Relaxed structures from a DFT study of a Ga dangling bond (backed by two As and one O) near the interface of Al2O3 on cation-terminated In0.5Ga0.5As(001)

They can include metastable forms and reference structures, such as a clean host or a free molecule. Learned potentials proposed many of the starting structures, and made any amorphous part.

A reaction's end (Al58As48Ga28H4In28NO98, net moment 1 μB), relaxed in r2SCAN:
265
Lattice="11.849 0 0 0 11.7451 0 0.4268 0.5867 31.418" pbc="T T T"
In 6.548 5.62 0.026
In 0.476 0.106 0.064
Ga 9.114 3.128 0.108
O 7.888 10.589 0.133
Ga 2.677 3.312 0.242
In 11.452 6.598 0.281
In 6.148 0.064 0.453
Ga 2.926 9.173 0.867
Ga 8.992 9.274 0.851
As 4.39 4.753 1.508
As 7.655 1.817 1.657
As 10.266 4.716 1.665
As 7.543 7.476 1.74
As 1.688 1.676 1.823
As 1.559 7.476 1.835
As 10.556 10.789 1.883
As 4.435 10.645 2.005
In 0.061 3.228 3.12
In 5.927 3.28 3.069
Ga 9.029 0.377 3.221
Ga 3.116 6.093 3.188
Ga 8.891 6.09 3.239
In 6.012 8.976 3.277
In 0.09 9.127 3.314
Ga 3.016 0.364 3.391
As 1.694 4.653 4.629
As 7.641 10.56 4.617
As 4.464 1.821 4.712
As 10.312 1.859 4.705
As 7.517 4.654 4.676
As 4.34 7.613 4.721
As 10.298 7.593 4.668
As 1.689 10.568 4.781
In 6.041 0.269 6.121
In 0.097 6.149 6.106
Ga 8.962 9.1 6.125
In 11.893 0.333 6.151
Ga 3.041 3.24 6.153
Ga 8.918 3.258 6.158
In 5.978 6.16 6.161
Ga 3.03 9.105 6.211
As 1.666 1.783 7.617
As 7.586 1.774 7.618
As 4.38 4.704 7.632
As 10.307 4.717 7.591
As 1.648 7.632 7.622
As 7.577 7.66 7.604
As 4.412 10.589 7.616
As 10.305 10.58 7.599
Ga 3.03 0.306 9.07
Ga 8.958 0.318 9.064
In 5.986 3.24 9.093
In 11.885 3.239 9.071
Ga 3.014 6.172 9.073
Ga 8.956 6.192 9.053
In 5.979 9.115 9.094
In 11.89 9.109 9.074
As 4.378 1.778 10.547
As 1.608 4.746 10.518
As 7.594 4.738 10.538
As 4.382 7.619 10.543
As 10.311 7.628 10.547
As 1.633 10.595 10.525
As 7.578 10.62 10.514
As 10.316 1.765 10.563
Ga 2.959 3.263 11.936
Ga 2.973 9.084 11.949
Ga 8.926 9.131 11.935
In 6.029 0.359 12.015
Ga 8.964 3.283 12.002
In 6.003 6.191 12.044
In 11.915 0.305 12.056
In 11.901 6.181 12.066
As 4.362 10.563 13.328
As 4.311 4.71 13.402
As 10.272 10.531 13.444
As 1.624 1.87 13.471
As 7.613 1.861 13.493
As 10.33 4.691 13.549
As 1.621 7.692 13.526
As 7.605 7.72 13.465
Ga 3.055 0.326 14.737
Ga 8.971 0.308 14.88
In 5.835 3.22 14.893
Ga 2.977 6.14 14.913
Ga 8.997 6.26 14.931
In 5.945 9.2 14.867
In 11.769 9.068 15.024
In 11.901 3.253 15.126
As 7.353 4.942 16.181
As 1.593 10.731 16.187
As 4.496 1.499 16.336
As 4.411 7.635 16.317
As 7.43 10.795 16.303
As 10.439 1.5 16.472
As 1.731 4.739 16.516
As 10.341 7.52 16.628
H 7.663 3.191 17.034
Ga 2.799 9.038 17.379
Ga 8.728 9.153 17.497
Ga 3.069 2.936 17.631
In 6.25 6.591 17.816
Ga 8.867 2.611 17.937
In 0.478 0.458 18.045
O 1.47 7.941 18.149
In 6.105 0.392 18.312
In 0.287 6.147 18.291
O 7.362 8.203 18.409
O 1.642 2.123 18.601
N 9.777 4.111 18.684
O 4.364 3.307 18.948
O 7.934 1.331 19.014
O 2.792 9.98 19.082
O 8.772 10.162 19.143
H 10.499 3.775 19.313
H 9.151 4.672 19.257
O 3.492 6.023 19.495
O 4.331 0.678 19.59
Al 1.352 8.917 19.591
O 5.733 10.241 19.698
O 0.8 4.622 19.78
Al 4.66 4.806 19.786
O 6.156 5.805 19.784
Al 7.242 9.315 19.792
O 11.52 9.329 19.866
O 11.679 11.766 19.966
Al 1.207 2.95 20.095
Al 10.22 10.638 20.146
Al 4.034 10.758 20.128
O 11.775 6.938 20.469
Al 4.412 2.213 20.581
Al 8.062 1.426 20.8
O 11.502 2.506 20.826
O 6.319 2.161 20.906
Al 3.169 6.789 20.978
O 2.285 8.269 20.95
O 2.657 2.908 21.107
O 9.631 0.475 21.17
O 7.237 8.203 21.211
Al 0.515 5.514 21.253
O 4.821 3.999 21.376
Al 6.258 6.694 21.362
Al 11.025 8.331 21.355
O 9.619 9.543 21.442
O 8.613 3.076 21.514
Al 11.463 0.838 21.658
O 3.206 10.587 21.787
Al 6.743 3.658 21.916
Al 10.338 3.273 21.977
O 2.188 5.646 21.983
O 4.61 6.916 21.987
O 7.391 11.881 21.956
O 4.347 1.152 22.174
O 11.014 4.897 22.242
O 1.294 0.912 22.391
Al 3.12 4.061 22.443
O 6.982 5.412 22.358
O 9.923 7.375 22.484
Al 8.526 8.541 22.517
O 0.371 9.016 22.542
Al 2.187 9.213 22.464
Al 6.024 1.048 22.625
Al 9.034 11.458 22.84
Al 2.909 12.069 22.824
O 10.916 11.423 23.07
O 11.06 2.29 23.258
O 6.559 2.664 23.365
Al 10.327 6.014 23.499
O 1.651 3.73 23.61
O 2.925 8.077 23.635
O 4.209 4.732 23.694
O 8.593 9.937 23.703
Al 1.1 2.037 23.807
Al 3.85 6.539 23.796
O 7.634 7.66 23.844
Al 11.853 10.194 23.838
O 8.877 1.148 23.966
Al 7.331 5.955 24.043
O 1.838 10.312 24.069
O 9.002 5.143 24.239
O 2.843 1.265 24.361
O 11.8 6.341 24.448
O 6.205 12.179 24.392
Al 7.366 1.752 24.617
Al 1.227 5.084 24.737
O 5.31 6.775 24.75
Al 10.359 1.645 24.91
Al 8.206 8.905 25.118
Al 2.447 8.958 25.1
O 12.139 1.431 25.246
Al 5.079 4.653 25.251
O 6.845 4.763 25.252
O 2.676 5.913 25.256
O 11.06 9.524 25.254
O 6.386 9.514 25.402
O 9.506 7.531 25.561
Al 8.578 4.112 25.718
Al 11.444 7.744 25.716
O 10.275 3.328 25.786
Al 3.734 1.447 25.889
Al 5.43 8.128 25.904
Al 6.109 11.194 25.865
O 4.663 3.016 25.968
O 7.863 2.496 26.083
O 1.287 8.289 26.215
O 3.767 8.736 26.226
O 1.072 4.28 26.317
O 9.786 12.213 26.282
O 4.605 11.782 26.548
O 8.624 9.668 26.71
Al 10.319 10.477 26.711
Al 0.778 1.025 26.856
O 4.571 5.344 26.92
Al 2.658 5.085 27.029
O 2.432 1.474 27.129
Al 11.454 3.641 27.096
O 11.177 6.546 27.063
Al 9.412 6.624 27.069
O 6.606 7.446 27.092
O 12.134 11.149 27.072
O 6.979 12.023 27.211
O 8.766 5.011 27.263
Al 8.493 1.245 27.374
Al 2.632 8.077 27.607
Al 4.896 3.644 27.74
O 11.581 2.046 27.878
O 1.952 6.431 27.99
Al 7.656 8.807 28.048
Al 5.633 6.31 28.142
O 3.142 3.792 28.216
O 10.848 9.43 28.223
O 4.195 7.541 28.42
O 6.082 9.687 28.448
Al 5.441 12.084 28.358
O 4.949 2.071 28.471
O 8.847 2.635 28.55
O 6.308 4.589 28.482
Al 12.143 6.184 28.462
O 8.893 7.436 28.479
Al 12.235 10.397 28.635
Al 8.051 4.191 28.729
O 11.774 4.474 28.691
O 1.985 9.504 28.697
Al 3.114 1.939 28.765
O 9.258 12.018 28.823
Al 10.568 1.401 29.232
O 3.738 11.885 29.151
Al 5.215 8.548 29.443
Al 10.016 8.453 29.472
O 8.457 9.474 29.534
O 11.459 7.165 29.689
O 11.765 11.759 29.726
O 6.214 7.098 29.753
Al 3.046 10.458 29.769
Al 8.091 11.134 29.793
O 6.538 12.007 29.832
O 1.746 2.118 29.92
Al 0.658 3.519 30.026
O 8.352 4.734 30.439
O 10.912 2.663 30.579
O 4.2 9.367 30.596
H 4.146 3.246 30.695
O 1.505 4.648 31.062
O 10.481 8.803 31.189
O 2.15 10.77 31.248

A reaction's end (Al58As48Ga28H4In28NO98, net moment 1 μB), relaxed in HSE06:
265
Lattice="11.849 0 0 0 11.7451 0 0.4268 0.5867 31.418" pbc="T T T"
In 6.506 5.646 0.027
In 0.499 0.098 0.089
Ga 9.077 3.133 0.074
O 7.876 10.59 0.129
Ga 2.669 3.308 0.237
In 11.411 6.613 0.272
In 6.142 0.05 0.467
Ga 2.927 9.158 0.849
Ga 8.969 9.271 0.848
As 4.4 4.73 1.517
As 10.264 4.701 1.647
As 7.654 1.807 1.654
As 1.697 1.671 1.832
As 1.547 7.464 1.819
As 7.535 7.462 1.753
As 10.562 10.767 1.878
As 4.442 10.614 2.011
In 0.058 3.22 3.118
In 5.943 3.265 3.079
Ga 9.039 0.366 3.217
Ga 3.116 6.08 3.181
Ga 8.902 6.069 3.239
In 6.016 8.957 3.297
In 0.099 9.112 3.316
Ga 3.028 0.343 3.395
As 1.704 4.631 4.623
As 7.655 10.539 4.618
As 4.488 1.795 4.713
As 10.334 1.833 4.708
As 7.538 4.627 4.686
As 4.354 7.58 4.73
As 10.319 7.568 4.667
As 1.7 10.544 4.787
In 6.061 0.242 6.126
In 0.121 6.126 6.105
Ga 8.981 9.073 6.127
In 11.911 0.307 6.162
Ga 3.06 3.215 6.151
Ga 8.944 3.226 6.175
In 6 6.13 6.17
Ga 3.047 9.077 6.222
As 7.609 1.727 7.63
As 1.691 1.753 7.62
As 4.413 4.664 7.635
As 10.357 4.683 7.596
As 1.666 7.596 7.633
As 7.603 7.628 7.608
As 10.333 10.543 7.606
As 4.447 10.555 7.623
Ga 9.003 6.16 9.05
Ga 3.062 0.276 9.077
Ga 8.981 0.263 9.086
In 6.011 3.192 9.102
In 11.932 3.211 9.09
Ga 3.053 6.137 9.078
In 6.009 9.076 9.106
In 11.911 9.072 9.088
As 1.676 4.697 10.543
As 7.639 4.695 10.511
As 1.67 10.552 10.523
As 4.423 1.725 10.572
As 10.356 1.725 10.559
As 4.421 7.574 10.553
As 10.355 7.579 10.571
As 7.614 10.546 10.55
In 6.055 0.281 12.041
In 11.95 0.259 12.041
Ga 3.043 3.233 11.986
Ga 9.001 3.245 11.989
In 6.073 6.143 12.021
Ga 3.007 9.044 11.962
Ga 8.954 9.046 11.998
In 11.981 6.146 12.075
As 4.448 4.676 13.443
As 4.413 10.473 13.37
As 10.327 10.49 13.446
As 1.66 1.815 13.471
As 7.633 1.827 13.472
As 10.368 4.674 13.52
As 7.612 7.621 13.528
As 1.679 7.658 13.555
Ga 3.062 11.981 14.73
Ga 8.979 12.014 14.84
Ga 3.209 6.231 14.918
In 5.946 3.188 14.983
Ga 9.058 6.193 14.997
In 11.771 8.996 15.046
In 5.929 9.058 14.967
In 11.865 3.174 15.061
As 1.63 10.649 16.208
As 4.539 1.404 16.31
As 1.938 4.556 16.276
As 7.429 10.774 16.263
As 7.761 4.478 16.393
As 10.43 1.48 16.481
As 4.628 7.439 16.564
As 10.396 7.466 16.672
Ga 2.962 9.013 17.406
Ga 8.763 9.153 17.43
Ga 3.118 2.806 17.609
In 0.499 0.432 18.024
Ga 8.882 2.688 17.97
In 7.074 6.236 18.087
O 1.558 7.947 18.153
In 1.431 5.921 18.335
O 7.341 8.233 18.33
In 6.074 12.076 18.267
O 1.63 2.127 18.596
O 7.82 1.414 18.932
O 4.31 3.355 18.952
H 9.801 6.22 18.972
O 2.791 10.002 19.084
O 8.759 10.166 19.113
N 8.972 5.88 19.458
O 4.324 0.709 19.601
H 9.1 4.879 19.6
O 3.266 6.003 19.572
Al 1.333 8.9 19.602
Al 7.22 9.32 19.722
O 5.717 10.263 19.672
O 0.751 4.617 19.82
Al 4.562 4.852 19.791
O 5.993 5.886 19.834
O 11.508 9.348 19.84
O 11.655 11.78 19.938
Al 1.176 2.933 20.101
Al 10.2 10.644 20.111
Al 4.015 10.79 20.129
H 8.978 6.31 20.378
Al 4.394 2.251 20.578
O 11.954 7.051 20.611
Al 8.022 1.479 20.741
O 11.477 2.51 20.834
O 6.292 2.239 20.893
O 2.345 8.37 20.966
O 9.593 0.507 21.12
O 2.624 2.93 21.112
Al 3.087 6.837 21.092
O 7.222 8.219 21.168
Al 0.475 5.541 21.287
O 8.599 3.13 21.448
O 4.759 4.05 21.379
Al 6.196 6.747 21.397
Al 11.059 8.385 21.377
O 9.624 9.57 21.427
Al 11.441 0.837 21.614
O 3.213 10.661 21.806
Al 6.705 3.708 21.911
O 7.367 11.952 21.925
Al 10.316 3.284 21.964
O 2.147 5.655 22.046
O 4.561 6.931 22.014
O 4.338 1.23 22.183
O 10.951 4.925 22.226
O 1.262 0.942 22.388
O 6.955 5.458 22.356
O 9.895 7.397 22.441
Al 3.092 4.077 22.464
Al 8.512 8.583 22.485
O 0.379 9.108 22.545
Al 2.191 9.294 22.482
Al 6.012 1.103 22.62
Al 9.012 11.506 22.799
Al 2.898 12.147 22.815
O 10.892 11.465 23.032
O 11.03 2.354 23.282
O 6.562 2.709 23.353
Al 10.287 6.054 23.494
O 1.621 3.752 23.622
O 2.901 8.114 23.635
O 4.182 4.756 23.718
O 8.565 9.98 23.661
Al 1.044 2.07 23.796
Al 3.811 6.562 23.848
O 7.617 7.705 23.815
Al 11.846 10.268 23.837
O 8.871 1.175 23.948
Al 7.288 6.006 24.053
O 1.83 10.357 24.088
O 8.964 5.196 24.247
O 6.201 0.477 24.383
O 2.816 1.307 24.36
O 11.767 6.373 24.433
Al 7.369 1.784 24.594
Al 1.193 5.118 24.731
O 5.303 6.831 24.737
Al 10.326 1.696 24.922
Al 2.422 8.992 25.098
Al 8.19 8.958 25.088
O 12.105 1.454 25.24
O 6.816 4.797 25.247
O 11.045 9.576 25.238
Al 5.063 4.644 25.256
O 2.637 5.955 25.252
O 6.374 9.563 25.395
O 9.492 7.579 25.537
Al 8.553 4.157 25.724
Al 11.421 7.788 25.703
O 10.256 3.376 25.804
Al 3.713 1.472 25.887
Al 5.416 8.178 25.899
Al 6.108 11.245 25.866
O 7.86 2.532 26.048
O 4.647 3.03 25.976
O 1.263 8.324 26.21
O 3.745 8.765 26.214
O 9.763 0.516 26.291
O 1.047 4.32 26.313
O 4.602 11.824 26.543
O 8.612 9.713 26.68
Al 10.302 10.522 26.699
Al 0.761 1.057 26.844
O 4.537 5.367 26.897
Al 2.63 5.114 27.022
O 11.15 6.585 27.048
Al 9.387 6.674 27.048
O 2.413 1.494 27.124
Al 11.44 3.673 27.104
O 6.586 7.483 27.079
O 12.114 11.187 27.065
O 6.972 12.069 27.219
O 8.718 5.075 27.255
Al 8.476 1.314 27.388
Al 2.619 8.102 27.593
Al 4.859 3.676 27.744
O 11.571 2.073 27.878
O 1.931 6.464 27.978
Al 7.645 8.858 28.025
Al 5.605 6.348 28.124
O 3.11 3.819 28.206
O 10.838 9.466 28.204
Al 12.12 6.218 28.445
O 4.181 7.567 28.398
O 6.069 9.714 28.429
Al 5.436 12.129 28.362
O 4.922 2.109 28.48
O 8.723 2.703 28.525
O 6.253 4.641 28.478
O 8.875 7.489 28.457
Al 0.391 10.408 28.608
Al 7.992 4.255 28.724
O 11.766 4.506 28.69
O 1.985 9.532 28.678
Al 3.094 1.96 28.762
O 9.264 12.098 28.849
O 3.731 11.909 29.14
Al 10.646 1.366 29.253
Al 5.209 8.572 29.418
Al 10.001 8.491 29.451
O 8.458 9.535 29.493
O 6.19 7.123 29.746
O 11.453 7.202 29.674
O 11.801 11.749 29.73
Al 3.047 10.48 29.756
Al 8.091 11.186 29.788
O 6.529 12.037 29.84
O 1.724 2.127 29.912
Al 0.647 3.535 30.023
O 8.308 4.771 30.441
O 10.894 2.675 30.553
O 4.194 9.381 30.572
H 4.132 3.244 30.678
O 1.499 4.64 31.068
O 10.441 8.8 31.176
O 2.166 10.778 31.242

A reaction's end (Al58As48Ga28H4In28NO98, net moment 1 μB), relaxed in HSE06:
265
Lattice="11.849 0 0 0 11.7451 0 0.4268 0.5867 31.418" pbc="T T T"
In 6.502 5.625 0.025
In 0.479 0.096 0.066
Ga 9.079 3.123 0.079
O 7.86 10.579 0.12
Ga 2.656 3.294 0.233
In 11.41 6.6 0.269
In 6.132 0.045 0.457
Ga 2.912 9.157 0.84
Ga 8.957 9.261 0.834
As 4.388 4.72 1.515
As 10.255 4.695 1.649
As 7.643 1.798 1.651
As 7.524 7.451 1.745
As 1.677 1.657 1.825
As 1.539 7.461 1.816
As 10.547 10.762 1.868
As 4.429 10.61 2.004
In 0.045 3.208 3.114
In 5.929 3.255 3.074
Ga 9.023 0.355 3.21
Ga 3.104 6.073 3.174
Ga 8.887 6.06 3.234
In 6 8.947 3.284
In 0.081 9.106 3.305
Ga 3.01 0.333 3.387
As 1.69 4.624 4.616
As 7.637 10.529 4.61
As 4.469 1.786 4.706
As 10.316 1.823 4.704
As 7.521 4.618 4.685
As 4.337 7.575 4.726
As 10.303 7.562 4.66
As 1.681 10.535 4.782
In 6.041 0.233 6.115
Ga 3.042 3.207 6.142
In 0.103 6.117 6.092
Ga 8.96 9.063 6.116
In 11.891 0.297 6.156
Ga 8.925 3.213 6.172
In 5.978 6.121 6.162
Ga 3.026 9.068 6.218
As 1.671 1.747 7.612
As 7.587 1.713 7.629
As 4.391 4.653 7.631
As 10.338 4.678 7.587
As 1.643 7.584 7.63
As 7.579 7.622 7.599
As 10.31 10.531 7.6
As 4.426 10.551 7.617
Ga 8.973 6.15 9.035
Ga 8.956 0.243 9.082
Ga 3.042 0.274 9.068
In 5.986 3.18 9.098
In 11.914 3.208 9.078
Ga 3.027 6.122 9.073
In 5.987 9.073 9.097
In 11.883 9.059 9.081
As 10.328 1.721 10.539
As 1.651 4.687 10.547
As 7.617 4.685 10.502
As 4.4 7.568 10.538
As 1.646 10.546 10.505
As 4.397 1.719 10.575
As 10.313 7.571 10.563
As 7.581 10.537 10.562
Ga 2.987 9.042 11.937
In 11.934 0.266 12.013
Ga 3.025 3.23 11.995
Ga 8.969 3.222 11.977
In 6.049 6.134 12.006
Ga 8.912 9.019 12.006
In 6.028 0.282 12.056
In 11.93 6.133 12.058
As 4.425 4.69 13.444
As 4.393 10.451 13.363
As 10.266 10.525 13.406
As 1.641 1.798 13.47
As 7.593 1.847 13.487
As 10.35 4.627 13.512
As 1.642 7.648 13.505
As 7.563 7.607 13.561
Ga 3.05 11.964 14.727
Ga 8.945 0.284 14.851
Ga 3.185 6.272 14.91
In 11.824 9.098 14.943
In 5.911 3.223 15.016
Ga 8.941 6.032 14.976
In 5.836 9.012 15.018
In 11.819 3.107 15.079
As 1.957 4.485 16.199
As 1.62 10.662 16.226
As 7.331 10.813 16.231
As 4.55 1.378 16.3
As 10.199 7.658 16.426
As 10.393 1.429 16.506
As 7.682 4.487 16.511
As 4.541 7.415 16.616
Ga 2.875 8.989 17.465
Ga 8.617 9.223 17.482
Ga 3.136 2.764 17.621
Ga 8.893 2.716 17.926
In 0.508 0.401 18.07
O 1.481 7.852 18.164
In 6.073 0.358 18.329
In 1.663 5.822 18.291
O 7.225 8.252 18.318
In 7.635 6.207 18.432
O 1.627 2.13 18.598
O 7.824 1.466 18.92
O 4.333 3.36 18.938
H 9.649 3.582 18.974
H 10.15 6.389 19.132
O 2.725 9.976 19.077
O 8.678 10.202 19.134
O 4.285 0.721 19.59
O 3.392 6.016 19.568
N 9.293 6.498 19.661
Al 1.155 8.645 19.697
Al 7.154 9.311 19.749
O 5.678 10.296 19.666
O 0.814 4.658 19.808
Al 4.688 4.851 19.764
O 11.376 9.314 19.785
O 6.132 5.853 19.87
O 11.649 11.755 19.961
Al 1.188 2.956 20.102
Al 10.154 10.661 20.112
Al 3.947 10.782 20.099
H 9.336 5.771 20.367
Al 4.395 2.259 20.584
O 12.07 7.155 20.629
Al 8.034 1.5 20.738
O 11.495 2.528 20.825
O 6.297 2.234 20.886
O 2.414 8.361 20.951
O 9.594 0.535 21.106
O 2.64 2.938 21.107
Al 3.169 6.84 21.093
O 7.171 8.264 21.215
Al 0.521 5.594 21.264
Al 10.947 8.389 21.347
O 4.786 4.056 21.367
Al 6.246 6.737 21.433
O 8.594 3.136 21.482
O 9.565 9.638 21.465
Al 11.436 0.852 21.615
O 3.191 10.675 21.795
Al 10.325 3.318 21.937
Al 6.738 3.703 21.915
O 7.37 11.95 21.907
O 2.189 5.668 22.021
O 4.612 6.928 22.044
O 4.341 1.235 22.177
O 10.971 4.977 22.175
O 1.259 0.96 22.381
O 6.984 5.442 22.391
Al 3.114 4.088 22.452
O 9.907 7.456 22.514
Al 8.479 8.599 22.507
O 0.358 9.147 22.456
Al 2.18 9.293 22.454
Al 6.017 1.097 22.61
Al 9.006 11.488 22.785
Al 2.894 12.159 22.798
O 10.882 11.487 23.039
O 11.028 2.384 23.266
O 6.558 2.7 23.352
Al 10.308 6.066 23.489
O 1.628 3.767 23.608
O 2.885 8.106 23.622
O 4.19 4.759 23.716
O 8.538 9.987 23.693
Al 1.046 2.087 23.785
O 7.602 7.697 23.835
Al 11.83 10.255 23.8
O 8.869 1.17 23.936
Al 3.813 6.565 23.85
Al 7.338 5.989 24.065
O 1.804 10.337 24.071
O 9.001 5.187 24.251
O 6.202 0.467 24.374
O 2.816 1.31 24.35
O 11.781 6.372 24.433
Al 7.37 1.776 24.588
Al 1.203 5.116 24.734
O 5.279 6.813 24.781
Al 10.328 1.687 24.896
Al 8.179 8.95 25.106
Al 2.407 8.986 25.085
O 12.106 1.462 25.226
O 11.043 9.563 25.216
Al 5.074 4.677 25.257
O 6.837 4.799 25.259
O 2.644 5.949 25.261
O 6.363 9.554 25.414
O 9.485 7.572 25.552
Al 8.569 4.142 25.725
Al 11.416 7.784 25.703
O 10.259 3.361 25.8
Al 3.713 1.483 25.876
Al 5.402 8.172 25.923
Al 6.1 11.242 25.857
O 7.86 2.521 26.049
O 4.647 3.046 25.971
O 1.257 8.317 26.208
O 3.731 8.776 26.208
O 9.766 0.506 26.276
O 1.051 4.314 26.312
O 4.6 11.834 26.536
O 8.612 9.706 26.692
Al 10.303 10.513 26.683
Al 0.757 1.054 26.829
O 4.543 5.365 26.916
Al 2.635 5.111 27.025
O 11.153 6.576 27.047
O 2.41 1.496 27.114
Al 11.441 3.666 27.096
Al 9.39 6.661 27.056
O 6.591 7.478 27.093
O 12.111 11.183 27.051
O 6.967 12.062 27.212
O 8.736 5.055 27.261
Al 8.479 1.294 27.371
Al 2.612 8.104 27.583
Al 4.863 3.673 27.739
O 11.573 2.069 27.872
O 1.935 6.462 27.981
Al 7.65 8.845 28.032
Al 5.612 6.338 28.129
O 3.11 3.814 28.208
O 10.841 9.455 28.196
Al 12.124 6.21 28.442
O 4.184 7.575 28.382
O 6.083 9.707 28.449
Al 5.43 12.132 28.351
O 4.92 2.107 28.477
O 8.768 2.681 28.524
O 6.27 4.625 28.476
O 8.878 7.472 28.468
Al 12.232 10.413 28.6
Al 8.008 4.231 28.721
O 11.765 4.499 28.685
O 1.976 9.533 28.673
Al 3.09 1.958 28.751
O 9.25 12.074 28.833
O 3.727 11.906 29.132
Al 10.607 1.382 29.231
Al 10.008 8.482 29.449
Al 5.205 8.565 29.42
O 8.464 9.519 29.503
O 11.457 7.192 29.674
Al 3.04 10.478 29.747
O 11.778 11.757 29.716
O 6.171 7.105 29.756
Al 8.075 11.169 29.775
O 6.522 12.038 29.832
O 1.725 2.123 29.911
Al 0.641 3.527 30.016
O 8.308 4.75 30.441
O 10.889 2.671 30.553
O 4.182 9.376 30.569
H 4.131 3.235 30.684
O 1.488 4.632 31.069
O 10.443 8.788 31.178
O 2.155 10.779 31.232
